atomic F adsorbed on Al-terminated Ni2Al3(10-11)
functional: rev-vdW-DF2
adsorption zero-point energy difference, adsorbed minus free state: 0.04 eV
Bader charge on the adsorbate (net): -0.97 e
adsorbate-induced work function change, one adsorbate per 1.21 nm²: 0.09 eV
highest harmonic vibrational frequency of the adsorbate: 361 1/cm